Computed values

Q: What does non-SCC DFTB (tight binding) give for SiO$_2$ [I4$_1$/amd]?
A: The total energy with respect to the C2/c structure is 309.5 meV/atom.